Relaxed structures from a DFT study of Si2N2O (Cmc21); sinoite structure, axes c < b < a, in shear on (100) along [001]

They can include metastable forms, forms that only their symmetry keeps from distorting, and reference structures, such as a clean host or a free molecule. Many lattices were held, and may come from another functional.

The crystal (Si2N2O), relaxed in r2SCAN with its shear strain held at 1.4% and its other strains free:
{"group": "Cc", "cell": {"a": 8.882, "b": 5.498, "c": 4.854, "beta": 90.8}, "sites": [["N", "4a", 0.218, 0.1245, 0.8732], ["N", "4a", 0.2819, 0.376, 0.3736], ["O", "4a", 0.0003, 0.2117, 0.2705], ["Si", "4a", 0.1766, 0.1508, 0.2173], ["Si", "4a", 0.3231, 0.3493, 0.7194]]}

The crystal (Si2N2O), relaxed in r2SCAN with its shear strain held at 3.5% and its other strains free:
{"group": "Cc", "cell": {"a": 8.884, "b": 5.499, "c": 4.852, "beta": 92.01}, "sites": [["N", "4a", 0.218, 0.125, 0.8727], ["N", "4a", 0.2818, 0.3764, 0.3739], ["O", "4a", 0.0008, 0.2115, 0.2708], ["Si", "4a", 0.1764, 0.1508, 0.2157], ["Si", "4a", 0.323, 0.3494, 0.721]]}

The crystal (Si2N2O), relaxed in r2SCAN with its shear strain held at 7% and its other strains free:
{"group": "Cc", "cell": {"a": 8.89, "b": 5.502, "c": 4.849, "beta": 94.01}, "sites": [["N", "4a", 0.2181, 0.1256, 0.8719], ["N", "4a", 0.2816, 0.3773, 0.3741], ["O", "4a", 0.0016, 0.2108, 0.2718], ["Si", "4a", 0.1759, 0.1508, 0.2129], ["Si", "4a", 0.3227, 0.3496, 0.7234]]}

The crystal (Si2N2O), relaxed in r2SCAN with its shear strain held at 10.5% and its other strains free:
{"group": "Cc", "cell": {"a": 8.899, "b": 5.508, "c": 4.844, "beta": 96.02}, "sites": [["N", "4a", 0.2184, 0.1261, 0.871], ["N", "4a", 0.2811, 0.3782, 0.374], ["O", "4a", 0.0025, 0.2095, 0.2733], ["Si", "4a", 0.1753, 0.1506, 0.2099], ["Si", "4a", 0.3226, 0.3498, 0.7258]]}

The crystal (Si2N2O), relaxed in r2SCAN with its shear strain held at 14% and its other strains free:
{"group": "Cc", "cell": {"a": 8.915, "b": 5.516, "c": 4.837, "beta": 98.02}, "sites": [["N", "4a", 0.2188, 0.1266, 0.8699], ["N", "4a", 0.2805, 0.3792, 0.3737], ["O", "4a", 0.0035, 0.2076, 0.2754], ["Si", "4a", 0.1747, 0.1504, 0.2069], ["Si", "4a", 0.3225, 0.3501, 0.7281]]}

The crystal (Si2N2O), relaxed in r2SCAN with its shear strain held at 17.5% and its other strains free:
{"group": "Cc", "cell": {"a": 8.935, "b": 5.526, "c": 4.828, "beta": 100.02}, "sites": [["N", "4a", 0.2195, 0.1269, 0.869], ["N", "4a", 0.2796, 0.3803, 0.3731], ["O", "4a", 0.0046, 0.205, 0.2778], ["Si", "4a", 0.174, 0.1501, 0.2039], ["Si", "4a", 0.3225, 0.3504, 0.7303]]}

The crystal (Si2N2O), relaxed in r2SCAN with its shear strain held at 21% and its other strains free:
{"group": "Cc", "cell": {"a": 8.959, "b": 5.543, "c": 4.821, "beta": 102.02}, "sites": [["N", "4a", 0.221, 0.127, 0.8689], ["N", "4a", 0.2776, 0.3816, 0.3723], ["O", "4a", 0.0057, 0.1999, 0.2798], ["Si", "4a", 0.1734, 0.149, 0.2008], ["Si", "4a", 0.3222, 0.3512, 0.7323]]}

The crystal (Si2N2O), relaxed in r2SCAN with its shear strain held at 24.5% and its other strains free:
{"group": "Cc", "cell": {"a": 8.985, "b": 5.565, "c": 4.813, "beta": 104.02}, "sites": [["N", "4a", 0.2236, 0.1271, 0.8695], ["N", "4a", 0.2747, 0.3832, 0.3711], ["O", "4a", 0.0067, 0.1921, 0.2815], ["Si", "4a", 0.1731, 0.1473, 0.1977], ["Si", "4a", 0.3219, 0.3526, 0.7342]]}

The crystal (Si2N2O), relaxed in r2SCAN with its shear strain held at 28% and its other strains free:
{"group": "Cc", "cell": {"a": 9.014, "b": 5.592, "c": 4.805, "beta": 106.02}, "sites": [["N", "4a", 0.2292, 0.1152, 0.1306], ["N", "4a", 0.273, 0.3729, 0.629], ["O", "4a", 0.4922, 0.3184, 0.2169], ["Si", "4a", 0.1786, 0.1455, 0.7641], ["Si", "4a", 0.327, 0.3552, 0.3054]]}

The crystal (Si2N2O), relaxed in r2SCAN with its shear strain held at 35% and its other strains free:
{"group": "Cc", "cell": {"a": 8.955, "b": 5.66, "c": 4.807, "beta": 110.31}, "sites": [["N", "4a", 0.246, 0.117, 0.1396], ["N", "4a", 0.2561, 0.3698, 0.6194], ["O", "4a", 0.4889, 0.3714, 0.2056], ["Si", "4a", 0.1827, 0.1335, 0.7635], ["Si", "4a", 0.3262, 0.3716, 0.318]]}

The crystal (Si2N2O), relaxed in r2SCAN with its shear strain held at 31.5% and its other strains free:
{"group": "Cc", "cell": {"a": 9.026, "b": 5.625, "c": 4.8, "beta": 108.06}, "sites": [["N", "4a", 0.2353, 0.1141, 0.1335], ["N", "4a", 0.2674, 0.3724, 0.6258], ["O", "4a", 0.4909, 0.3351, 0.2146], ["Si", "4a", 0.1796, 0.142, 0.7629], ["Si", "4a", 0.3267, 0.3597, 0.3093]]}

The crystal (Si2N2O), relaxed in r2SCAN with its shear strain held at 34.12% and its other strains free:
{"group": "Cc", "cell": {"a": 9.006, "b": 5.65, "c": 4.801, "beta": 109.66}, "sites": [["N", "4a", 0.2418, 0.1147, 0.137], ["N", "4a", 0.261, 0.3713, 0.6218], ["O", "4a", 0.4899, 0.3551, 0.2109], ["Si", "4a", 0.1811, 0.1375, 0.7626], ["Si", "4a", 0.3262, 0.3658, 0.3137]]}

The crystal (Si2N2O), relaxed in r2SCAN with its shear strain held at 32.44% and its other strains free:
{"group": "Cc", "cell": {"a": 9.023, "b": 5.634, "c": 4.8, "beta": 108.62}, "sites": [["N", "4a", 0.2374, 0.1141, 0.1346], ["N", "4a", 0.2655, 0.3721, 0.6246], ["O", "4a", 0.4906, 0.3411, 0.2137], ["Si", "4a", 0.18, 0.1406, 0.7626], ["Si", "4a", 0.3265, 0.3615, 0.3106]]}

The crystal (Si2N2O), relaxed in r2SCAN with its shear strain held at 33.25% and its other strains free:
{"group": "Cc", "cell": {"a": 9.023, "b": 5.642, "c": 4.799, "beta": 109.1}, "sites": [["N", "4a", 0.239, 0.1142, 0.1356], ["N", "4a", 0.2638, 0.3718, 0.6236], ["O", "4a", 0.4903, 0.3464, 0.2125], ["Si", "4a", 0.1804, 0.1395, 0.7625], ["Si", "4a", 0.3265, 0.3632, 0.3118]]}

The crystal (Si2N2O), relaxed in PBEsol with its shear strain held at 1.4% and its other strains free:
{"group": "Cc", "cell": {"a": 8.926, "b": 5.519, "c": 4.867, "beta": 90.8}, "sites": [["N", "4a", 0.2179, 0.1244, 0.8727], ["N", "4a", 0.282, 0.3761, 0.3731], ["O", "4a", 0.0003, 0.2129, 0.2718], ["Si", "4a", 0.1764, 0.151, 0.2171], ["Si", "4a", 0.3233, 0.3491, 0.7193]]}

The crystal (Si2N2O), relaxed in PBEsol with its shear strain held at 3.5% and its other strains free:
{"group": "Cc", "cell": {"a": 8.928, "b": 5.52, "c": 4.865, "beta": 92.01}, "sites": [["N", "4a", 0.2179, 0.1249, 0.8722], ["N", "4a", 0.282, 0.3766, 0.3733], ["O", "4a", 0.0008, 0.2127, 0.2721], ["Si", "4a", 0.1761, 0.151, 0.2155], ["Si", "4a", 0.3231, 0.3491, 0.7208]]}

The crystal (Si2N2O), relaxed in PBEsol with its shear strain held at 7% and its other strains free:
{"group": "Cc", "cell": {"a": 8.933, "b": 5.524, "c": 4.862, "beta": 94.01}, "sites": [["N", "4a", 0.218, 0.1255, 0.8714], ["N", "4a", 0.2817, 0.3773, 0.3735], ["O", "4a", 0.0017, 0.212, 0.2732], ["Si", "4a", 0.1756, 0.1509, 0.2126], ["Si", "4a", 0.3229, 0.3493, 0.7233]]}

The crystal (Si2N2O), relaxed in PBEsol with its shear strain held at 10.5% and its other strains free:
{"group": "Cc", "cell": {"a": 8.943, "b": 5.529, "c": 4.856, "beta": 96.02}, "sites": [["N", "4a", 0.2182, 0.1261, 0.8703], ["N", "4a", 0.2814, 0.3782, 0.3734], ["O", "4a", 0.0026, 0.2107, 0.275], ["Si", "4a", 0.175, 0.1508, 0.2096], ["Si", "4a", 0.3228, 0.3495, 0.7257]]}

The crystal (Si2N2O), relaxed in PBEsol with its shear strain held at 14% and its other strains free:
{"group": "Cc", "cell": {"a": 8.956, "b": 5.538, "c": 4.849, "beta": 98.02}, "sites": [["N", "4a", 0.2187, 0.1265, 0.8694], ["N", "4a", 0.2806, 0.3791, 0.373], ["O", "4a", 0.0037, 0.2084, 0.2771], ["Si", "4a", 0.1744, 0.1503, 0.2065], ["Si", "4a", 0.3226, 0.3498, 0.7279]]}

The crystal (Si2N2O), relaxed in PBEsol with its shear strain held at 17.5% and its other strains free:
{"group": "Cc", "cell": {"a": 8.974, "b": 5.55, "c": 4.842, "beta": 100.02}, "sites": [["N", "4a", 0.2196, 0.1269, 0.8685], ["N", "4a", 0.2794, 0.3801, 0.3725], ["O", "4a", 0.0048, 0.2048, 0.2797], ["Si", "4a", 0.1737, 0.1496, 0.2033], ["Si", "4a", 0.3225, 0.3504, 0.73]]}

The crystal (Si2N2O), relaxed in PBEsol with its shear strain held at 21% and its other strains free:
{"group": "Cc", "cell": {"a": 8.994, "b": 5.567, "c": 4.834, "beta": 102.03}, "sites": [["N", "4a", 0.2212, 0.1272, 0.8683], ["N", "4a", 0.2776, 0.3813, 0.3715], ["O", "4a", 0.0059, 0.1996, 0.282], ["Si", "4a", 0.1731, 0.1484, 0.2001], ["Si", "4a", 0.3222, 0.3513, 0.7321]]}

The crystal (Si2N2O), relaxed in PBEsol with its shear strain held at 24.5% and its other strains free:
{"group": "Cc", "cell": {"a": 9.02, "b": 5.59, "c": 4.827, "beta": 104.03}, "sites": [["N", "4a", 0.2238, 0.1273, 0.869], ["N", "4a", 0.2745, 0.3827, 0.3703], ["O", "4a", 0.0071, 0.1913, 0.284], ["Si", "4a", 0.1728, 0.1463, 0.1968], ["Si", "4a", 0.3218, 0.3528, 0.7339]]}

The crystal (Si2N2O), relaxed in PBEsol with its shear strain held at 28% and its other strains free:
{"group": "Cc", "cell": {"a": 9.045, "b": 5.618, "c": 4.82, "beta": 106.04}, "sites": [["N", "4a", 0.23, 0.1159, 0.1317], ["N", "4a", 0.2722, 0.3725, 0.629], ["O", "4a", 0.4917, 0.3218, 0.2141], ["Si", "4a", 0.1788, 0.1447, 0.7645], ["Si", "4a", 0.3273, 0.3569, 0.3067]]}

The crystal (Si2N2O), relaxed in PBEsol with its shear strain held at 31.5% and its other strains free:
{"group": "Cc", "cell": {"a": 9.043, "b": 5.653, "c": 4.818, "beta": 108.11}, "sites": [["N", "4a", 0.2373, 0.1154, 0.1349], ["N", "4a", 0.2654, 0.3715, 0.625], ["O", "4a", 0.4904, 0.343, 0.2113], ["Si", "4a", 0.1802, 0.14, 0.7634], ["Si", "4a", 0.3268, 0.363, 0.3114]]}

The crystal (Si2N2O), relaxed in PBEsol with its shear strain held at 35% and its other strains free:
{"group": "Cc", "cell": {"a": 8.558, "b": 5.662, "c": 4.879, "beta": 111.41}, "sites": [["N", "4a", 0.2306, 0.3667, 0.6116], ["N", "4a", 0.2644, 0.1311, 0.1492], ["O", "4a", 0.4843, 0.4437, 0.1679], ["Si", "4a", 0.193, 0.1176, 0.7706], ["Si", "4a", 0.3277, 0.3993, 0.3467]]}

The crystal (Si2N2O), relaxed in PBEsol with its shear strain held at 33.25% and its other strains free:
{"group": "Cc", "cell": {"a": 9.005, "b": 5.673, "c": 4.823, "beta": 109.24}, "sites": [["N", "4a", 0.2428, 0.1169, 0.1378], ["N", "4a", 0.2595, 0.3702, 0.6217], ["O", "4a", 0.4892, 0.3625, 0.2066], ["Si", "4a", 0.1819, 0.1355, 0.7638], ["Si", "4a", 0.3266, 0.3692, 0.316]]}

The crystal (Si2N2O), relaxed in PBEsol with its shear strain held at 32.37% and its other strains free:
{"group": "Cc", "cell": {"a": 9.031, "b": 5.662, "c": 4.819, "beta": 108.66}, "sites": [["N", "4a", 0.2395, 0.1157, 0.136], ["N", "4a", 0.263, 0.3711, 0.6237], ["O", "4a", 0.4899, 0.3505, 0.2096], ["Si", "4a", 0.1808, 0.1383, 0.7635], ["Si", "4a", 0.3267, 0.3653, 0.3132]]}

The crystal (Si2N2O), relaxed in PBEsol with its shear strain held at 30.27% and its other strains free:
{"group": "Cc", "cell": {"a": 9.046, "b": 5.641, "c": 4.819, "beta": 107.38}, "sites": [["N", "4a", 0.2344, 0.1154, 0.1335], ["N", "4a", 0.2681, 0.372, 0.6267], ["O", "4a", 0.4908, 0.3345, 0.2123], ["Si", "4a", 0.1797, 0.1419, 0.7638], ["Si", "4a", 0.327, 0.3605, 0.3096]]}

The crystal (Si2N2O), relaxed in RPBE with its shear strain held at 1.4% and its other strains free:
{"group": "Cc", "cell": {"a": 9.004, "b": 5.574, "c": 4.921, "beta": 90.8}, "sites": [["N", "4a", 0.2198, 0.1237, 0.8746], ["N", "4a", 0.2801, 0.3769, 0.3749], ["O", "4a", 0.0003, 0.2089, 0.2673], ["Si", "4a", 0.177, 0.1501, 0.2176], ["Si", "4a", 0.3227, 0.3499, 0.7196]]}

The crystal (Si2N2O), relaxed in RPBE with its shear strain held at 3.5% and its other strains free:
{"group": "Cc", "cell": {"a": 9.006, "b": 5.575, "c": 4.92, "beta": 92.01}, "sites": [["N", "4a", 0.2198, 0.1241, 0.8742], ["N", "4a", 0.28, 0.3774, 0.3751], ["O", "4a", 0.0008, 0.2087, 0.2676], ["Si", "4a", 0.1768, 0.1501, 0.216], ["Si", "4a", 0.3226, 0.35, 0.7211]]}

The crystal (Si2N2O), relaxed in RPBE with its shear strain held at 7% and its other strains free:
{"group": "Cc", "cell": {"a": 9.012, "b": 5.578, "c": 4.916, "beta": 94.01}, "sites": [["N", "4a", 0.2199, 0.1248, 0.8734], ["N", "4a", 0.2798, 0.3782, 0.3751], ["O", "4a", 0.0015, 0.2082, 0.2688], ["Si", "4a", 0.1763, 0.1501, 0.2133], ["Si", "4a", 0.3224, 0.3502, 0.7234]]}

The crystal (Si2N2O), relaxed in RPBE with its shear strain held at 10.5% and its other strains free:
{"group": "Cc", "cell": {"a": 9.024, "b": 5.582, "c": 4.91, "beta": 96.01}, "sites": [["N", "4a", 0.2201, 0.1255, 0.8725], ["N", "4a", 0.2795, 0.3791, 0.3748], ["O", "4a", 0.0024, 0.2071, 0.2706], ["Si", "4a", 0.1757, 0.15, 0.2105], ["Si", "4a", 0.3224, 0.3504, 0.7256]]}

The crystal (Si2N2O), relaxed in RPBE with its shear strain held at 14% and its other strains free:
{"group": "Cc", "cell": {"a": 9.039, "b": 5.591, "c": 4.902, "beta": 98.02}, "sites": [["N", "4a", 0.2205, 0.126, 0.8715], ["N", "4a", 0.2788, 0.38, 0.3744], ["O", "4a", 0.0033, 0.2051, 0.2728], ["Si", "4a", 0.1751, 0.1497, 0.2075], ["Si", "4a", 0.3223, 0.3507, 0.7278]]}

The crystal (Si2N2O), relaxed in RPBE with its shear strain held at 17.5% and its other strains free:
{"group": "Cc", "cell": {"a": 9.059, "b": 5.602, "c": 4.893, "beta": 100.02}, "sites": [["N", "4a", 0.2212, 0.1263, 0.8707], ["N", "4a", 0.2778, 0.3812, 0.3736], ["O", "4a", 0.0044, 0.2022, 0.2753], ["Si", "4a", 0.1744, 0.1492, 0.2046], ["Si", "4a", 0.3222, 0.3511, 0.7298]]}

The crystal (Si2N2O), relaxed in RPBE with its shear strain held at 21% and its other strains free:
{"group": "Cc", "cell": {"a": 9.085, "b": 5.616, "c": 4.884, "beta": 102.01}, "sites": [["N", "4a", 0.2226, 0.1266, 0.8705], ["N", "4a", 0.2761, 0.3824, 0.3725], ["O", "4a", 0.0055, 0.1976, 0.2778], ["Si", "4a", 0.1738, 0.1483, 0.2015], ["Si", "4a", 0.322, 0.3518, 0.7317]]}

The crystal (Si2N2O), relaxed in RPBE with its shear strain held at 24.5% and its other strains free:
{"group": "Cc", "cell": {"a": 9.111, "b": 5.636, "c": 4.876, "beta": 104.01}, "sites": [["N", "4a", 0.2247, 0.1268, 0.8708], ["N", "4a", 0.2735, 0.3838, 0.3712], ["O", "4a", 0.0066, 0.1909, 0.2801], ["Si", "4a", 0.1734, 0.1465, 0.1984], ["Si", "4a", 0.3218, 0.3531, 0.7335]]}

The crystal (Si2N2O), relaxed in RPBE with its shear strain held at 28% and its other strains free:
{"group": "Cc", "cell": {"a": 9.139, "b": 5.66, "c": 4.867, "beta": 106.01}, "sites": [["N", "4a", 0.2303, 0.1149, 0.1308], ["N", "4a", 0.272, 0.373, 0.6278], ["O", "4a", 0.4923, 0.3192, 0.2177], ["Si", "4a", 0.1787, 0.145, 0.7648], ["Si", "4a", 0.3268, 0.356, 0.3049]]}

The crystal (Si2N2O), relaxed in RPBE with its shear strain held at 31.5% and its other strains free:
{"group": "Cc", "cell": {"a": 9.157, "b": 5.689, "c": 4.861, "beta": 108.04}, "sites": [["N", "4a", 0.236, 0.1139, 0.1338], ["N", "4a", 0.2668, 0.3724, 0.6249], ["O", "4a", 0.4911, 0.3352, 0.2149], ["Si", "4a", 0.1796, 0.1416, 0.7636], ["Si", "4a", 0.3265, 0.3605, 0.3089]]}

The crystal (Si2N2O), relaxed in RPBE with its shear strain held at 35% and its other strains free:
{"group": "Cc", "cell": {"a": 9.1, "b": 5.72, "c": 4.867, "beta": 110.26}, "sites": [["N", "4a", 0.2456, 0.1168, 0.1395], ["N", "4a", 0.2566, 0.3698, 0.6194], ["O", "4a", 0.4891, 0.369, 0.2055], ["Si", "4a", 0.1824, 0.1337, 0.764], ["Si", "4a", 0.3263, 0.3716, 0.3176]]}

The crystal (Si2N2O), relaxed in RPBE with its shear strain held at 33.25% and its other strains free:
{"group": "Cc", "cell": {"a": 9.154, "b": 5.704, "c": 4.859, "beta": 109.09}, "sites": [["N", "4a", 0.2396, 0.114, 0.1359], ["N", "4a", 0.2633, 0.3718, 0.6228], ["O", "4a", 0.4904, 0.3463, 0.2126], ["Si", "4a", 0.1804, 0.1391, 0.7633], ["Si", "4a", 0.3263, 0.3639, 0.3115]]}

The crystal (Si2N2O), relaxed in RPBE with its shear strain held at 34.12% and its other strains free:
{"group": "Cc", "cell": {"a": 9.139, "b": 5.712, "c": 4.861, "beta": 109.64}, "sites": [["N", "4a", 0.242, 0.1148, 0.1374], ["N", "4a", 0.2607, 0.3711, 0.6213], ["O", "4a", 0.4899, 0.3548, 0.2102], ["Si", "4a", 0.1811, 0.1371, 0.7634], ["Si", "4a", 0.3263, 0.3667, 0.3137]]}

The crystal (Si2N2O), relaxed in RPBE with its shear strain held at 32.39% and its other strains free:
{"group": "Cc", "cell": {"a": 9.154, "b": 5.697, "c": 4.86, "beta": 108.57}, "sites": [["N", "4a", 0.2377, 0.114, 0.1348], ["N", "4a", 0.2651, 0.3721, 0.6239], ["O", "4a", 0.4907, 0.3406, 0.2134], ["Si", "4a", 0.18, 0.1404, 0.7635], ["Si", "4a", 0.3265, 0.3621, 0.3103]]}
